Calculated properties

[rev-vdW-DF2//r2SCAN+rVV10] amorphous SiO₂ with a methylated surface, used as a model of SiOCH, having 2.8 Si-CH₃ and 1.4 OH per square nanometer, reaction SiMe3(NHSiMe3) → hmds* + H* (by N-H scission, opening one of the surface's Si-O bonds; SiMe3(NHSiMe3) = hexamethyldisilazane), 1.45 nm² of surface per supercell (remark: r2SCAN+rVV10 missed its lab check on barriers; a higher saddle may lie on the way; one patch of a glass that a learned potential made; the saddle may be that of another motion; the slab may have a lower form): reaction barrier from the adsorbed state = 2.04 eV, transition-state energy referenced to the reactants at infinite separation = 1.09 eV
[r2SCAN+rVV10] otherwise H-terminated Si(001)-(2×1), reaction AsH2* + H* → AsH* + H2(g) (elimination from an adsorbed fragment; the group's H leaves with the other site's H) at neighbouring atoms of two dimers in one row (Si-AsH2 and Si-H), slab model with a 2.36 nm² lateral cell (remark: not checked against measurements; a spin crossing wasn't calculated; its electronic state is in doubt; the saddle may be that of another motion): reaction barrier = 2.07 eV, overall activation energy, largest rise from any state to a later one, with desorption included = 2.07 eV